Computed values

compound  case  theory  remark  result
amorphous oxide with a metal composition of In:Ga:Zn = 2:3:1  In atom (neighbours O at 2.08, 2.09, 2.10 and 2.18 Å; nearest metal Ga at 2.96 Å; 1.67 Å from the defect) with the most spin in its sphere at an O vacancy with one H 4.0 Å away (charge 0; as H on metal; the missing O was bonded to 2 In and 2 Ga; the metals nearest to the vacant site are In at 1.7 Å, Zn at 1.8 Å, Ga at 2.2 Å, Ga at 3.2 Å and Ga at 3.6 Å)  HSE06 on r2SCAN geometries  a learned potential made the glass; it may ionize in a larger cell; this form is never the stable one in HSE06  site-projected s spin magnetisation (PAW sphere) 0.066 electrons; p-orbital spin population in the atom's PAW sphere 0.061 electrons; d contribution to the atomic spin moment inside the PAW sphere 0.020 electrons
amorphous oxide with a metal composition of In:Ga:Zn = 10:1:1  In atom (neighbours O at 2.01, 2.05, 2.09 and 2.09 Å; nearest metal In at 3.27 Å; 6.77 Å from the defect) at an O vacancy holding one H (charge 0; as H on metal; the missing O was bonded to 2 In and 1 Ga; nearest metals Ga at 2.1 Å, In at 2.4 Å, In at 2.8 Å, In at 3.2 Å and In at 3.5 Å)  LAK on r2SCAN geometries  a learned potential made the glass; it may ionize in a larger cell; this form is never the stable one in HSE06  site-projected s spin magnetisation (PAW sphere) 0.006 electrons; p-orbital spin population in the atom's PAW sphere 0.005 electrons; d contribution to the atomic spin moment inside the PAW sphere 0.001 electrons
amorphous InGaZnO4  In atom (neighbours O at 2.10, 2.11, 2.14, 2.19, 2.24 and 2.34 Å; nearest metal Ga at 2.94 Å; 8.13 Å from the defect) at an O vacancy holding one H (charge 0; as H on metal; the missing O was bonded to 2 Ga and 2 Zn; nearest metals Zn at 1.7 Å, Zn at 2.0 Å, Ga at 2.2 Å, Ga at 2.4 Å and Zn at 3.4 Å)  r2SCAN  a learned potential made the glass; this form is never the stable one in HSE06  site-projected s spin magnetisation (PAW sphere) 0.002 electrons; p-orbital spin population in the atom's PAW sphere 0.001 electrons; d contribution to the atomic spin moment inside the PAW sphere 0.001 electrons
gallium zinc oxide (amorphous, 1 Ga per 1 Zn)  Zn atom (neighbours O at 1.90, 1.95 and 2.05 Å; nearest metal Zn at 2.85 Å; 2.08 Å from the defect) with the most spin in its sphere at an O vacancy holding one H (charge 0; as H on metal; the missing O was bonded to 1 Ga and 2 Zn; nearest metals Ga at 1.7 Å, Zn at 2.0 Å, Zn at 2.1 Å, Ga at 2.9 Å and Zn at 3.3 Å)  r2SCAN  a learned potential made the glass; it may ionize in a larger cell; this form is never the stable one in HSE06  site-projected s spin magnetisation (PAW sphere) 0.114 electrons; p-orbital spin population in the atom's PAW sphere 0.073 electrons; d contribution to the atomic spin moment inside the PAW sphere -0.008 electrons
indium zinc oxide (amorphous, 2 In per 1 Zn)  In atom (neighbours O at 2.09, 2.16 and 2.18 Å; H at 1.87 Å; nearest metal In at 3.26 Å; 1.87 Å from the defect) at an O vacancy with one H 3.3 Å away (charge 0; as H on metal; the missing O was bonded to 1 In and 2 Zn; the metals nearest to the vacant site are In at 2.0 Å, In at 2.0 Å, In at 2.6 Å, In at 2.7 Å and In at 3.8 Å)  r2SCAN  a learned potential made the glass; it may ionize in a larger cell; this form is never the stable one in HSE06  site-projected s spin magnetisation (PAW sphere) 0.042 electrons; p-orbital spin population in the atom's PAW sphere 0.038 electrons; d contribution to the atomic spin moment inside the PAW sphere 0.010 electrons
amorphous oxide with a metal composition of In:Ga:Zn = 3:1:1  In atom (neighbours O at 2.05, 2.21 and 2.24 Å; H at 1.85 Å; nearest metal Ga at 3.03 Å; 1.69 Å from the defect) at an O vacancy with one H 2.2 Å away (charge 0; as H on metal; the missing O was bonded to 2 In and 1 Ga; the metals nearest to the vacant site are In at 1.7 Å, Ga at 1.9 Å, In at 2.9 Å, Zn at 3.2 Å and In at 3.4 Å)  HSE06 on r2SCAN geometries  a learned potential made the glass; it may ionize in a larger cell; this form is never the stable one in HSE06  site-projected s spin magnetisation (PAW sphere) 0.046 electrons; p-orbital spin population in the atom's PAW sphere 0.042 electrons; d contribution to the atomic spin moment inside the PAW sphere 0.014 electrons
amorphous Ga2O3  Ga atom (neighbours O at 1.82, 1.86, 1.86 and 1.87 Å; nearest metal Ga at 3.11 Å; 4.95 Å from the defect) at an O vacancy with one H 2.1 Å away (charge 0; as H on metal; the missing O was bonded to 3 Ga; the metals nearest to the vacant site are Ga at 1.1 Å, Ga at 1.8 Å, Ga at 3.0 Å, Ga at 3.5 Å and Ga at 3.7 Å)  HSE06 on r2SCAN geometries  a learned potential made the glass; this form is never the stable one in HSE06  site-projected s spin magnetisation (PAW sphere) 0.001 electrons; p-orbital spin population in the atom's PAW sphere 0.001 electrons; d contribution to the atomic spin moment inside the PAW sphere 0.000 electrons
amorphous oxide with a metal composition of In:Ga:Zn = 2:1:2  O atom (neighbours Zn at 1.90 Å (which has 3 O), Zn at 1.99 Å (4 O), Zn at 2.03 Å (5 O), In at 2.40 Å (5 O); 2.14 Å from the defect) at an O vacancy with one H 3.8 Å away (charge 0; as H on metal; the missing O was bonded to 2 In and 1 Zn; the metals nearest to the vacant site are Zn at 1.6 Å, Ga at 1.8 Å, Zn at 2.2 Å, Zn at 3.1 Å and In at 3.1 Å)  r2SCAN  a learned potential made the glass; this form is never the stable one in HSE06  site-projected s spin magnetisation (PAW sphere) 0.004 electrons; p-orbital spin population in the atom's PAW sphere 0.059 electrons